gaseous Pt(CO)2(py)⁺, doublet, cation of: dicarbonyl(pyridine)platinum by ωB97X-D3(BJ) → Pt partial atomic charge (Hirshfeld) 0.32 e, lowest Hirshfeld charge on any carbonyl ligand 0.13 e, highest Hirshfeld charge on any carbonyl ligand 0.15 e, Hirshfeld charge of the py ligand 0.40 e, unpaired spin population on platinum from Hirshfeld analysis 0.72, lowest CO ligand spin population (Hirshfeld) 0.10